Relaxed structures from a DFT study of Zn on Al's site at the As core of the 90° Shockley partial in AlAs (F-43m)

They can include metastable forms and reference structures, such as a clean host or a free molecule. Learned potentials proposed many of the starting structures, and made any amorphous part.

The defect in the dipole's cell (Al287As288Zn, charge -1), relaxed in r2SCAN:
576
Lattice="19.6482 -19.728 0.0167 22.0094 19.728 -0.0284 0 0 16.0645" pbc="T T T"
Al 22.731 -16.024 0.011
Al 18.006 -12.734 0.009
As 10.991 -10.26 0.021
As 17.979 -10.269 0.007
Al 20.302 -9.45 0.005
As 20.341 -6.987 0.006
As 27.232 -7.002 0.004
Al 22.661 -6.16 0.003
Al 29.542 -6.207 0.025
Al 8.611 -6.122 0.017
As 36.271 -3.799 -0.006
As 8.517 -3.666 0.017
As 22.792 -3.697 0
As 29.614 -3.746 0.026
Al 3.812 -2.863 0.009
Al 18.213 -2.869 0.001
Al 25.117 -2.864 -0.004
As 18.585 -0.427 -0.006
Al 1.097 0.416 0.012
Al 7.93 0.403 0.037
As 35.472 2.835 0.013
As 21.202 2.875 -0.004
Al 23.535 3.71 -0.003
Al 16.691 3.756 0
As 30.654 6.123 0.034
As 16.757 6.198 0.008
As 23.641 6.171 0.001
Al 19.053 7.001 0.002
Al 25.973 6.986 0.008
Al 32.989 6.977 0.006
As 12.155 9.42 -0.009
As 19.068 9.453 0.007
As 26.003 9.452 0.001
Al 14.455 10.22 0.031
Al 21.368 10.282 -0.002
Al 28.33 10.281 0.012
As 21.323 12.742 -0.007
As 28.299 12.747 -0.006
Al 16.715 13.484 -0.002
Al 23.63 13.568 -0.011
As 23.51 16.027 -0.024
Al 18.876 16.831 -0.024
As 3.435 -0.416 0.07
Al 30.663 3.634 0.124
As 14.425 12.665 0.079
Al 31.93 -2.977 0.233
Al 13.978 0.614 0.251
As 32.452 -0.585 0.769
Al 11.653 0.605 1.359
As 34.771 -0.62 1.733
As 12.26 -3.574 1.858
As 28.867 -0.492 1.949
Al 24.381 0.422 1.939
As 10.97 2.931 1.92
As 16.974 -16.844 2.011
Al 19.286 -16.016 2.016
As 19.173 -13.558 2.014
As 26.066 -13.526 1.99
Al 14.48 -12.753 2.018
Al 21.484 -12.738 2.013
As 14.48 -10.271 2.013
As 21.451 -10.279 2.011
As 28.338 -10.278 1.997
Al 23.758 -9.451 2.011
Al 30.653 -9.521 2.011
Al 9.83 -9.396 2.034
Al 16.815 -9.444 2.016
As 30.642 -7.089 2.018
As 16.858 -6.975 2.02
As 23.787 -6.995 2.009
As 9.842 -6.902 2.022
Al 19.196 -6.159 2.015
Al 26.097 -6.187 2.007
Al 12.193 -6.058 1.952
As 5.03 -3.669 2.025
As 19.333 -3.696 2.019
As 26.192 -3.732 2.001
Al 35.135 -3.042 2.017
Al 21.673 -2.86 2.005
Al 28.492 -2.912 2.014
Al 14.704 -2.815 1.986
As 22.026 -0.41 1.988
Al 17.549 0.408 2.033
Al 39.312 0.43 1.968
As 4.226 2.87 1.998
As 17.772 2.869 2.008
As 24.705 2.875 1.993
Al 34.166 3.597 2.02
Al 20.076 3.703 2.009
Al 27.079 3.672 2.006
Al 6.49 3.754 1.962
Al 13.236 3.793 1.97
As 27.149 6.148 2.01
As 34.159 6.098 2.001
As 13.297 6.229 2.006
As 20.182 6.163 2.01
Al 8.715 7.01 1.957
Al 15.605 6.986 2.015
Al 22.492 6.997 2.01
As 15.612 9.429 2.033
As 22.524 9.461 2.008
As 29.517 9.451 2.021
Al 17.907 10.252 2.016
Al 24.842 10.289 2.008
As 17.865 12.706 2.016
As 24.81 12.754 2
Al 20.153 13.548 2.002
Al 27.132 13.595 2.004
As 20.034 16.007 1.986
Al 22.32 16.85 1.982
As 21.984 19.304 1.983
Al 32.927 -6.288 2.127
Al 7.356 -2.79 2.059
As 15.274 -0.421 2.063
Al 4.642 0.423 2.053
As 31.793 2.785 2.142
Al 29.496 6.962 2.051
As 7.022 -0.342 2.178
As 32.875 -3.856 2.278
Zn 31.076 0.436 2.518
As 11.796 -0.388 3.675
Al 11.203 -2.758 3.928
As 38.104 -0.422 3.918
Al 27.723 0.398 3.88
Al 35.713 0.411 3.865
Al 9.867 3.782 3.949
As 20.441 -16.852 4.021
Al 22.743 -16.025 4.025
As 15.677 -13.566 4.02
As 22.629 -13.568 4.021
Al 18.003 -12.741 4.021
Al 24.928 -12.744 4.014
As 10.993 -10.271 4.035
As 17.98 -10.278 4.019
As 24.885 -10.292 4.016
Al 20.302 -9.456 4.019
Al 27.189 -9.495 4.009
Al 13.317 -9.398 4.013
As 27.185 -7.057 4.016
As 20.344 -6.995 4.018
As 13.338 -6.907 3.993
Al 29.5 -6.33 4.025
Al 22.66 -6.162 4.015
Al 15.699 -6.121 4.026
Al 8.685 -6.005 4.034
As 29.483 -3.916 4.006
As 36.278 -3.774 4.045
As 15.804 -3.654 4.036
As 22.788 -3.704 4.012
As 8.714 -3.488 4.038
Al 3.791 -2.872 4.023
Al 18.188 -2.852 4.024
Al 25.107 -2.877 4.004
As 3.441 -0.42 4.015
As 25.406 -0.424 3.982
Al 1.12 0.421 3.996
Al 14.094 0.391 4.038
Al 20.924 0.42 4.028
As 28.23 2.831 4.03
As 14.327 2.863 3.964
As 21.216 2.874 4.013
As 35.447 2.86 3.999
As 7.565 3.013 3.996
Al 16.625 3.685 4.007
Al 23.548 3.706 4.004
Al 37.784 3.697 3.983
As 16.724 6.145 4.021
As 9.858 6.228 3.959
As 23.655 6.173 4.012
Al 12.156 7.014 4.008
Al 19.027 6.97 4.016
Al 25.986 6.998 4.014
Al 32.99 6.963 4.014
As 19.055 9.428 4.019
As 12.149 9.45 4.018
As 26.026 9.473 4.012
Al 14.463 10.208 4.047
Al 21.356 10.268 4.015
Al 28.357 10.322 4.021
As 21.314 12.728 4.009
As 28.361 12.81 4.007
Al 16.717 13.5 4.032
Al 23.62 13.558 4.005
As 23.495 16.016 3.992
Al 18.872 16.854 3.983
As 18.582 -0.41 4.081
Al 30.649 3.615 4.118
As 30.65 6.11 4.083
As 14.444 12.643 4.089
Al 31.683 -3.009 4.289
Al 8.046 0.613 4.27
As 31.163 -0.614 4.824
Al 10.367 0.602 5.381
As 28.865 -0.622 5.793
As 34.794 -0.481 5.92
Al 39.294 0.419 5.93
As 10.981 2.935 5.936
As 16.955 -16.852 6.021
Al 19.275 -16.027 6.028
As 19.165 -13.566 6.031
As 26.063 -13.526 6.037
Al 14.51 -12.724 6.028
Al 21.479 -12.746 6.03
As 14.491 -10.251 6.018
As 21.443 -10.286 6.029
As 28.338 -10.279 6.018
Al 23.75 -9.46 6.022
Al 30.648 -9.504 6.044
Al 9.83 -9.4 6.041
Al 16.826 -9.44 6.026
As 16.869 -6.977 6.021
As 23.773 -7.007 6.026
As 9.841 -6.907 6.038
Al 19.204 -6.16 6.025
Al 26.084 -6.215 6.025
Al 12.19 -6.059 6.022
As 26.154 -3.766 6.025
As 5.007 -3.7 6.023
As 19.341 -3.703 6.021
As 12.25 -3.571 6.022
Al 28.462 -3.036 6.006
Al 21.68 -2.866 6.022
Al 35.116 -2.944 6.034
Al 7.321 -2.807 6.029
As 22.04 -0.419 6.03
Al 24.36 0.436 6.004
As 4.217 2.875 6.023
As 17.748 2.865 6.02
As 24.689 2.886 6.02
Al 13.269 3.724 5.981
Al 20.065 3.692 6.016
Al 27.048 3.697 6.008
Al 34.27 3.689 6.045
Al 6.49 3.754 6.029
As 13.292 6.177 6.002
As 20.176 6.155 6.023
As 27.138 6.165 6.029
As 34.196 6.159 6.022
Al 8.717 7.004 5.98
Al 15.594 6.97 6.03
Al 22.489 6.987 6.018
As 22.52 9.45 6.021
As 29.511 9.467 6.036
Al 17.907 10.236 6.028
Al 24.838 10.276 6.019
As 17.875 12.687 6.027
As 24.801 12.738 6.011
Al 20.156 13.553 6.014
Al 27.12 13.572 6.009
As 20.034 16.016 5.994
Al 22.323 16.857 5.997
As 22 19.316 5.971
As 30.64 -7.067 6.053
Al 32.943 -6.301 6.112
Al 14.665 -2.793 6.063
As 6.748 -0.409 6.101
Al 4.474 0.413 6.061
Al 17.38 0.417 6.073
Al 29.48 6.986 6.061
As 15.609 9.417 6.052
As 32.905 -3.868 6.195
As 14.994 -0.348 6.185
As 31.945 2.828 6.169
Al 32.567 0.435 6.492
As 10.221 -0.405 7.68
Al 10.837 -2.784 7.936
Al 27.944 0.41 7.911
Al 35.952 0.394 7.878
As 20.432 -16.854 8.038
Al 22.732 -16.024 8.043
As 15.678 -13.558 8.04
As 22.633 -13.562 8.038
Al 18.005 -12.735 8.041
Al 24.923 -12.701 8.031
As 17.978 -10.27 8.039
As 24.898 -10.252 8.032
Al 20.301 -9.45 8.037
Al 27.21 -9.457 8.026
Al 13.324 -9.427 8.031
As 13.367 -6.953 8.008
As 20.341 -6.988 8.038
As 27.23 -7.003 8.035
Al 22.661 -6.16 8.036
Al 8.611 -6.123 8.049
Al 15.718 -6.147 8.032
As 36.273 -3.798 8.022
As 8.517 -3.667 8.049
As 15.852 -3.691 8.028
As 22.793 -3.697 8.034
Al 3.812 -2.862 8.04
Al 18.213 -2.869 8.033
Al 25.117 -2.864 8.025
As 18.584 -0.427 8.027
As 25.557 -0.418 7.96
As 38.26 -0.435 7.971
Al 1.098 0.417 8.042
Al 20.903 0.422 8.016
As 35.473 2.831 8.039
As 7.629 2.878 8.01
As 21.202 2.875 8.028
As 28.247 2.855 8.005
As 14.406 3.013 8.016
Al 23.534 3.711 8.025
Al 37.795 3.706 8.015
Al 9.884 3.765 7.951
Al 16.691 3.756 8.031
As 9.855 6.208 7.982
As 16.757 6.198 8.039
As 23.64 6.171 8.032
Al 12.161 6.98 8.011
Al 19.053 7.001 8.033
Al 25.971 6.986 8.037
Al 32.989 6.97 8.033
As 12.155 9.419 8.022
As 19.068 9.453 8.039
As 26.002 9.452 8.033
Al 21.368 10.282 8.029
Al 28.329 10.281 8.044
As 21.323 12.742 8.024
As 28.299 12.747 8.027
Al 16.717 13.482 8.03
Al 23.63 13.567 8.02
As 23.511 16.027 8.007
Al 18.879 16.828 8.007
As 10.989 -10.265 8.054
Al 29.541 -6.215 8.055
As 29.605 -3.749 8.051
As 3.435 -0.416 8.102
Al 7.93 0.403 8.069
Al 30.641 3.629 8.123
As 30.652 6.116 8.07
Al 14.457 10.214 8.062
As 14.429 12.658 8.108
Al 31.924 -3.018 8.259
Al 13.978 0.614 8.282
As 32.483 -0.612 8.788
Al 11.652 0.605 9.391
As 34.785 -0.619 9.785
As 12.259 -3.575 9.89
As 16.977 -16.843 10.043
Al 19.289 -16.015 10.048
As 19.173 -13.557 10.046
As 26.066 -13.526 10.022
Al 21.485 -12.737 10.045
As 14.475 -10.278 10.045
As 21.452 -10.277 10.043
As 28.338 -10.279 10.03
Al 30.653 -9.525 10.043
Al 16.812 -9.448 10.049
Al 23.76 -9.448 10.043
As 30.643 -7.092 10.05
As 23.791 -6.991 10.042
Al 19.195 -6.16 10.047
Al 26.101 -6.184 10.04
Al 12.192 -6.059 9.985
As 26.199 -3.722 10.035
Al 21.673 -2.86 10.039
Al 14.703 -2.816 10.018
As 28.851 -0.474 9.978
As 22.023 -0.41 10.022
Al 24.376 0.426 9.97
Al 39.318 0.431 9.997
As 4.226 2.87 10.03
As 10.97 2.931 9.952
As 17.772 2.869 10.04
As 24.7 2.877 10.026
Al 20.075 3.704 10.041
Al 27.07 3.677 10.036
Al 6.49 3.754 9.994
Al 13.236 3.793 10.003
As 27.145 6.149 10.042
As 34.149 6.082 10.034
As 13.297 6.228 10.038
As 20.182 6.163 10.042
Al 8.715 7.009 9.989
Al 15.606 6.984 10.048
Al 22.491 6.998 10.042
As 22.523 9.461 10.04
Al 17.908 10.251 10.048
Al 24.841 10.289 10.04
As 17.867 12.705 10.048
As 24.81 12.754 10.032
Al 20.155 13.547 10.034
Al 27.131 13.596 10.036
As 20.036 16.005 10.017
Al 22.322 16.849 10.013
As 21.988 19.304 10.013
Al 14.477 -12.762 10.051
Al 9.829 -9.399 10.066
As 16.856 -6.978 10.053
As 9.842 -6.905 10.055
As 5.029 -3.668 10.057
As 19.332 -3.697 10.052
Al 35.148 -3.052 10.051
Al 28.508 -2.933 10.052
Al 7.356 -2.79 10.091
As 15.272 -0.421 10.095
Al 4.643 0.423 10.085
Al 17.547 0.408 10.065
Al 34.195 3.582 10.051
Al 29.491 6.961 10.082
As 15.613 9.427 10.066
As 29.516 9.449 10.053
Al 32.934 -6.308 10.157
As 7.023 -0.342 10.21
As 31.764 2.782 10.186
As 32.889 -3.873 10.299
Al 31.083 0.406 10.52
As 11.796 -0.388 11.707
As 38.12 -0.424 11.948
Al 27.711 0.411 11.94
Al 35.741 0.415 11.917
Al 24.929 -12.743 12.046
As 24.886 -10.291 12.048
Al 27.19 -9.495 12.041
Al 13.316 -9.401 12.046
As 27.187 -7.056 12.049
As 20.345 -6.994 12.05
As 13.338 -6.91 12.025
Al 22.662 -6.162 12.048
As 29.492 -3.92 12.045
As 22.79 -3.703 12.044
Al 25.11 -2.878 12.042
Al 11.202 -2.759 11.96
As 3.442 -0.42 12.047
As 25.405 -0.422 12.012
Al 1.122 0.422 12.027
As 14.327 2.863 11.997
As 21.215 2.875 12.046
As 35.452 2.859 12.039
As 7.564 3.013 12.028
Al 16.625 3.685 12.04
Al 23.546 3.709 12.039
Al 37.792 3.699 12.017
Al 9.867 3.782 11.981
As 9.858 6.228 11.992
As 23.653 6.175 12.045
Al 12.156 7.013 12.041
Al 19.027 6.97 12.049
Al 25.984 6.998 12.049
As 26.025 9.473 12.045
Al 21.356 10.267 12.048
As 21.314 12.728 12.042
As 28.36 12.811 12.038
Al 23.62 13.558 12.037
As 23.496 16.016 12.024
Al 18.878 16.85 12.017
As 20.442 -16.851 12.054
Al 22.744 -16.024 12.057
As 15.677 -13.565 12.054
As 22.63 -13.568 12.053
Al 18.004 -12.74 12.053
As 10.992 -10.274 12.067
As 17.98 -10.277 12.052
Al 20.303 -9.455 12.051
Al 29.503 -6.338 12.059
Al 15.698 -6.122 12.058
Al 8.684 -6.005 12.066
As 36.283 -3.776 12.082
As 15.803 -3.655 12.068
As 8.714 -3.488 12.07
Al 3.791 -2.872 12.056
Al 18.186 -2.852 12.056
As 18.579 -0.41 12.113
Al 14.093 0.391 12.07
Al 20.92 0.421 12.06
As 28.219 2.838 12.068
As 16.724 6.145 12.054
As 30.65 6.109 12.114
Al 32.991 6.96 12.052
As 12.15 9.449 12.05
As 19.055 9.428 12.052
Al 14.464 10.205 12.08
Al 28.355 10.323 12.052
As 14.447 12.639 12.125
Al 16.72 13.496 12.065
Al 30.632 3.622 12.191
Al 31.704 -3.044 12.307
Al 8.045 0.613 12.303
As 31.193 -0.625 12.844
Al 10.367 0.602 13.413
As 28.88 -0.617 13.825
Al 28.475 -3.038 14.049
As 34.81 -0.482 13.95
Al 24.357 0.438 14.039
Al 39.302 0.421 13.966
As 10.981 2.935 13.968
Al 13.269 3.724 14.013
Al 20.065 3.692 14.05
As 13.292 6.177 14.035
Al 8.717 7.004 14.012
As 24.8 12.739 14.044
Al 20.156 13.552 14.048
Al 27.12 13.573 14.042
As 20.035 16.015 14.029
Al 22.324 16.856 14.03
As 22.006 19.316 14.003
As 16.957 -16.851 14.055
Al 19.277 -16.026 14.06
As 19.166 -13.565 14.063
As 26.063 -13.526 14.069
Al 14.51 -12.724 14.063
Al 21.48 -12.745 14.062
As 14.492 -10.251 14.05
As 21.445 -10.285 14.061
As 28.339 -10.279 14.051
Al 23.752 -9.458 14.054
Al 30.648 -9.504 14.077
Al 9.83 -9.4 14.074
Al 16.826 -9.44 14.059
As 30.641 -7.068 14.088
As 16.869 -6.977 14.053
As 23.776 -7.004 14.058
As 9.841 -6.906 14.069
Al 32.942 -6.298 14.144
Al 19.204 -6.16 14.057
Al 26.087 -6.213 14.06
Al 12.19 -6.059 14.054
As 26.162 -3.762 14.058
As 5.006 -3.7 14.055
As 19.341 -3.703 14.052
As 12.249 -3.571 14.054
Al 21.679 -2.865 14.054
Al 35.119 -2.944 14.07
Al 7.32 -2.807 14.061
Al 14.664 -2.793 14.095
As 6.748 -0.409 14.134
As 22.038 -0.418 14.059
Al 4.474 0.413 14.094
Al 17.379 0.417 14.106
As 4.216 2.875 14.056
As 17.748 2.865 14.053
As 24.688 2.887 14.054
Al 27.047 3.697 14.064
Al 34.27 3.689 14.086
Al 6.489 3.754 14.062
As 20.175 6.155 14.056
As 27.138 6.165 14.062
As 34.196 6.159 14.058
Al 15.594 6.97 14.064
Al 22.489 6.987 14.053
Al 29.48 6.988 14.099
As 15.608 9.417 14.087
As 22.52 9.45 14.054
As 29.511 9.469 14.066
Al 17.908 10.236 14.061
Al 24.838 10.276 14.053
As 17.875 12.686 14.062
As 32.905 -3.863 14.235
As 14.993 -0.348 14.218
As 31.945 2.825 14.208
Al 32.596 0.435 14.554
As 10.221 -0.404 15.713
Al 35.957 0.397 15.917
As 13.368 -6.95 16.04
Al 10.837 -2.784 15.968
As 25.556 -0.419 15.984
As 38.265 -0.433 16.001
Al 20.904 0.422 16.048
Al 27.951 0.405 15.987
As 7.629 2.878 16.042
As 28.261 2.853 16.043
As 14.406 3.013 16.048
Al 37.791 3.707 16.048
Al 9.884 3.765 15.983
As 9.855 6.209 16.015
Al 12.161 6.981 16.044
As 20.431 -16.854 16.072
As 15.68 -13.556 16.074
As 22.632 -13.562 16.071
Al 24.922 -12.701 16.063
As 24.898 -10.252 16.064
Al 27.21 -9.455 16.058
Al 13.325 -9.424 16.064
Al 15.719 -6.146 16.064
As 15.853 -3.69 16.06
